Simulation summary

triclinic C18H24N2O4 [P-1, triclinic] by HSE06+D3 => computed electronic band gap 1.68 eV
rhombohedral ordered AlAs0.75Sb0.25 [R3m, rhombohedral], +1% uniaxial strain along [0001] by N12 => electron effective mass m* 0.33 m_0
MnAu14Sn [P4/mmm] by PBEsol => mean density of states in a window of roughly ±0.4 eV centred on EF 0.391 states/eV per atom, spin polarization P close to the Fermi level -11.53 %, highest spin magnetic moment among all atomic sites 4.198 μB
MgZrCu [P4/nmm] by PET-OMat-S (machine-learned potential) => ΔEf -0.12 eV atom⁻¹
hexagonal Co13Ti3 [P-6m2, hexagonal] by EAM (force field) => bulk modulus B 161 GPa
rhombohedral BiScPb2O6 [R-3, rhombohedral], +0.75% uniaxial strain along [0001] by mBJ => computed direct band gap 2.132 eV
triclinic BaSi7P10 [P1, triclinic], +0.8% biaxial strain in the (001) plane by HSE06 => computed electronic band gap 1.42 eV
orthorhombic PdPt3Fe4 [Pmmm, orthorhombic] by r2SCAN+rVV10 (remark: doubtful: it includes the strain energy of another functional's geometry) => ΔEf -0.29 eV atom⁻¹
tetragonal AlGa4CuTe8 [P-42m, tetragonal] by PBEsol+D3 => computed direct band gap 0.211 eV
trigonal Zn2Mg4STe5 [P3m1, trigonal], on the lattice of Mg4Sn2STe5 by TM => mean density of states in a window of roughly ±0.4 eV centred on EF 0.177 states/eV per atom
C3FN [P21/m], at 3 GPa by LDA => hole effective mass (harmonic mean over directions) 3.112 m_0
orthorhombic Ga3Na4Ge [Pmm2, orthorhombic] by LDA => mean density of states in a window of roughly ±0.2 eV centred on EF 0.525 states/eV per atom